[r2SCAN] cubic Hf₃Zn₃N in Fd3̄m, no. 227, partner: Ag(111): r²SCAN adhesion energy per unit area on silver (111) = 2.12 J m-2